Calculated properties

Calculations on the band of the Si-O stretch of OH bonded to Hf and Si (mixed with the torsion of OH bonded to Si; 2 modes per cell) at the reacting site before the step Hf-O-H* + AlMe3 → Hf-O-AlMe2* + CH4 (earlier: HfCl4 binds at O-H and loses Cl as HCl, then H2O replaces the grafted group's Cl with OH, releasing HCl (three times)) on SiO2(101) (α-cristobalite, 4.9 single silanols/nm²) (1.6 nm² per periodic cell) with GGA-PBEsol (remark: not checked against measurements) yield an infrared intensity (per cell, field normal to the surface) of 43 km/mol.